Calculated properties

| Crystal | Symmetry | Method | Result |
|---|---|---|---|
| LiCuRuF$_{6}$ | Pc | r2SCAN meta-GGA | formation energy from the elements -2.16 eV/atom |
| LaAu$_{3}$Zn$_{2}$ | Cmcm | r2SCAN meta-GGA | reflectivity at 450 nm 52 %; reflectivity at 550 nm 58 %; reflectivity at 633 nm 59 %; reflectivity at 650 nm 59 % |